Crystal  Symmetry  Case  Theory  Remark  Result
free-standing (101) slab of polar orthorhombic (Pca21) ZrO2 with 8 cation layers  -  polar axis [001], adsorbed species: OH⁻ (positive face) and H⁺ (negative face), 2 each per 37 Å²  r2SCAN on r2SCAN+rVV10 geometries  not checked against measurements; includes the effect of the field from its faces' net charge; the bare film is only metastable; it may have no barrier to the lower form; only metastable  total-energy change per pair of compensating surface charges, relative to the bare film, with H2O consumed (negative if favored) -2.119 eV
unsupported (211) nanosheet comprising 5 cationic layers of antipolar Pbca-HfO2  -  +1.5% biaxially strained bare slab, indexed to a 10.0 × 5.2 × 5.0 Å cell  PBEsol on r2SCAN+rVV10 geometries  not checked against measurements; it may have no barrier to the lower form; only metastable  E_surf (mean of both faces, relative to the equally strained crystal) 1.37 J/m2; energy relative to the unstrained bulk monoclinic (P21/c) phase 452.9 meV per cation; magnitude of the vacuum potential step across the slab 0.00 eV
reaction Ir(MeCp)(cod)* → Ir(cyclo[CCH2CH2CHCHCH2CH2CH])(MeCp)* + H* on Ir(211) precovered with 7.7 NH per nm²  -  1.82 nm² cell, cod: 1,5-cyclooctadiene  RPBE//rev-vdW-DF2  DFT didn't follow the whole path; it binds differently on the clean surface  E_TS(covered) − E_TS(clean), both relative to the gas phase 5.01 eV
amorphous 1:1:4 indium-gallium-zinc oxide  -  Zn atom (bonded to 4 O at 1.92 to 2.17 Å), defect-free, melt-quenched sample 5  r2SCAN with semicore states  such values missed their lab check; a learned potential made the glass  ⁶⁷Zn NMR quadrupolar coupling parameter C_Q 34.1 MHz
H2O(ads) → OH(ads) + H(ads) on chd-precovered (1.2 nm⁻²) Ru(10-15)  -  1.69 nm² cell, chd: 1,3-cyclohexadiene  optB88-vdW//rev-vdW-DF2  the same calculation in rev-vdW-DF2 missed its lab check on clean surfaces' barriers; any barrier to entering the layer is left out  TS energy vs. gas-phase reactant -0.04 eV
Si vacancy near the interface of nitrided SiO2 on Si(110)  -  Si side of interface 1, 2.7 Å in, site bound to 4 Si  hybrid DFT (HSE06)  one site in one model; one charge is only metastable; a nearby site is lower; a lower state of another sort isn't counted; the defect moves or rebonds away from this site; includes a wider rearrangement of the stack; its rebonding leaves an atom further out short of a bond; this method missed its lab check; includes rebonding  configuration coordinate displacement ΔQ for the 0/-2 transition 12.4 amu^½ Å
cubic ordered Mg0.25Zn0.75Se  P-43m  oxygen interstitial (O_{i}), ordered phase of the alloy  hybrid DFT (HSE06)  -  distance between O and its nearest neighbor Se in the +1 charge state 1.75 Å; distance between O and its nearest neighbor Se in the 0 charge state 1.82 Å; distance between O and its nearest neighbor Mg in the -2 charge state 1.95 Å
bixbyite In2O3  Ia-3  N on O's site next to N on O's site, charge +2, spin 1, about C2 symmetry, nucleus: N with 1 N at 1.29 Å and 3 In at 2.25 to 2.47 Å, part of the defect and with the most spin, mean of 2 alike  r2SCAN on HSE06 geometries  -  ¹⁴N nuclear quadrupole coupling constant 0.92 MHz; ∫(ρ↑ − ρ↓) dV over the atom's Voronoi cell 0.821 electrons
gas-phase ligand exchange MoH2(EtCp)2 + AlH3 → MoH3(EtCp) + AlH2(EtCp)  -  -  PBE0-D3(BJ)//ωB97X-D3(BJ)  not checked against measurements; the saddle lies below the separated products  298 K activation enthalpy for the triplet channel measured from the separated-reactant asymptote 81.1 kJ/mol
Ge(111), with one H on each top Ge atom  -  etch step (*Ge)SiI3 + H2O(g) → *GeH + SiI3(OH)(g) (H2O breaking the last Si-Ge back bond), 1.25 nm² cell  HSE06-D3(BJ)//r2SCAN+rVV10 with a ωB97M-V cluster correction  not checked against measurements  initial-state adsorption energy E_ad (negative for binding) -0.20 eV; relative energy of the separated products (separated reactants = 0) -0.02 eV; energy of the adsorbed products relative to the separated reactants -0.59 eV; desorption energy E_des of the volatile product 0.57 eV
2×1-reconstructed Si(001), otherwise H-terminated  -  reaction AsHC(CH3)3* → AsH2* + CH2C(CH3)2(g) (β-hydride elimination; the group's β H atom goes to the As atom that bore the alkyl) at the two atoms of one dimer (Si-AsHC(CH3)3 and Si-H), surface cell area 2.36 nm²  transition-state theory on rev-vdW-DF2//r2SCAN+rVV10  not checked against measurements; a lower path may exist; a spin crossing wasn't calculated; a structure isn't fully relaxed; its electronic state is in doubt; the saddle may be that of another motion  log10 k (k in s⁻¹) at 400 °C 2.3; log10 k (k in s⁻¹) at 600 °C 6.0; log10 k (k in s⁻¹) at 800 °C 8.3; log10 k (k in s⁻¹) at 1000 °C 9.9
CuAu-ordered Ga0.5Al0.5As  -  cobalt interstitial (Co_{i}), ordered phase of the alloy  DFT (r2SCAN)  a lower state may be missing  N_unpaired (q = +1) 2; N_unpaired (q = 0) 1; N_unpaired (q = -1) 0.0; Co local moment for q = +1 (PAW sphere) 1.81 Bohr magnetons; Co local moment for q = 0 (PAW sphere) 1.21 Bohr magnetons
solid C10H24Cl2GeN6 (SMILES CN(C)C(=[N][Ge]([Cl])([Cl])[N]=C(N(C)C)N(C)C)N(C)C)  -  molecular crystal, space group P21/c, 4 formula units per primitive cell  r2SCAN-D4//rev-vdW-DF2  the same calculation in rev-vdW-DF2 missed its lab check on differences between like compounds; melting and decomposition are ignored  common logarithm of the equilibrium vapor pressure in Pa at 25 °C -3.5; common logarithm of the equilibrium vapor pressure in Pa at 125 °C 1.9; common logarithm of the equilibrium vapor pressure in Pa at 175 °C 3.6; common logarithm of the equilibrium vapor pressure in Pa at 225 °C 5.0; sublimation point at 1 Torr 405 K
amorphous 4:1:1 indium-gallium-zinc oxide  -  O atom (neighbours Ga at 1.88 Å (which has 4 O), Ga at 1.96 Å (4 O), Zn at 2.15 Å (3 O), In at 2.16 Å (5 O); 2.33 Å from the defect) at an O vacancy (charge 0; the missing O was bonded to 2 In, 1 Ga and 1 Zn; nearest metals Zn at 1.7 Å, Ga at 2.0 Å, In at 2.4 Å, In at 2.6 Å and Ga at 3.2 Å), 1 eV line broadening, absolute energy scale set by the measured peak of ZnO  LAK with a full core hole on r2SCAN geometries  not checked against measurements; a learned potential made the glass  maximum cross-section σ_max of the 1st of 3 O K-edge absorption peaks 1.06 Mb; O K-edge absorption cross section at the 2nd of 3 peaks 0.91 Mb; O K-edge XAS peak height (absolute cross section, 3rd of 3 peaks) 0.33 Mb
cubic SiC (silicon carbide)  F-43m  Mg_Si at the Si core of the Lomer edge dislocation, Burgers vector 1/2⟨110⟩, line along ⟨110⟩, glide plane (001), core structure: 5/7 ring, one defect per 12.3 Å of line  HSE06 on r2SCAN geometries  not checked against measurements; the crystal between the cell's cores is strongly sheared  thermodynamically stable defect charge state at the core, midgap Fermi level -1 e; equilibrium charge state q in the bulk for E_F = E_VBM + E_g/2 -1 e; ε(0/-1) − E_VBM,bulk at the core 0.90 eV; ε(-1/-2) − E_VBM,bulk at the core 1.53 eV; Fermi level above the bulk VBM at which the defect in the bulk changes between charge states +1 and 0 0.48 eV; Fermi level above the bulk VBM at which the defect in the bulk changes between charge states 0 and -1 0.80 eV
a bilayer of ZrSSe (S-Zr-Se from the bottom) on ZrS2 sliding from AbC AbC to AbC BcA stacking  -  sites lettered from the bottom, anions in capitals, strained to a common lattice  r2SCAN+rVV10  not checked against measurements  unit-cell parameter 3.704 Å; biaxial strain Δa/a_0 of the ZrS2 sheet 0.74 %; in-plane biaxial strain of the ZrSSe (S-Zr-Se, bottom to top) layer -0.78 %; magnitude of ΔV across a lone ZrSSe layer on this lattice 0.057 V; change in the electrostatic potential step (top vacuum minus bottom vacuum) -6.3 mV; switchable 2D polarization (half the absolute change in out-of-plane dipole moment per unit area) 0.028 pC/m